DFT results

According to rVV10, Bi1 Br3 (No. 12) has a lowest zone-center optical phonon frequency (negative if imaginary) of 33.29 cm^-1.

At the HSE06 level, Ag4 Ca1 S4 Sr1 (No. 12) shows a lowest zone-center optical phonon frequency (negative if imaginary) of 43.70 cm^-1.